DFT results

[r²SCAN] TiNi2Si2 in I4/mmm: saturation magnetization = 0.066 T, spin polarization at the Fermi level = -15 %
[r2SCAN+rVV10] KCe3S6 in P21/m: saturation magnetization = 0.001 T, spin polarization at the Fermi level = 0.0 %
[r²SCAN] Ti3Co2Ga in P4/mmm, #123: saturation magnetization = 0.39 T, spin polarization at the Fermi level = 68 %
[r²SCAN] AgMnTiS4 in Imma, #74: saturation magnetization = 0.34 T, spin polarization at the Fermi level = 100 %
[r2SCAN+U] NaCaPuCl6 in P-31c: saturation magnetization = 0.22 T
[r2SCAN+U+rVV10] Cs4CoCl6 in Cc, #9: saturation magnetization = 0.087 T
[r²SCAN] Co3Rh5 in Cmmm, #65: saturation magnetization = 1.09 T, spin polarization at the Fermi level = -30 %
[r²SCAN] Zr8FeRh3 in C222, #21: saturation magnetization = 0.11 T, spin polarization at the Fermi level = 0.0 %
[r²SCAN] Sc12ZrAl3 in P4/mmm, #123: saturation magnetization = 0.075 T, spin polarization at the Fermi level = -10 %
[r²SCAN] EuVO2(SeO3)2 in P-1, #2: saturation magnetization = 0.43 T
[r²SCAN] Mn2Ni5Si in Pbam: saturation magnetization = 1.30 T, spin polarization at the Fermi level = 16 %
[r2SCAN+rVV10] PaHICl in R3m, #160: saturation magnetization = 0.24 T, spin polarization at the Fermi level = 100 %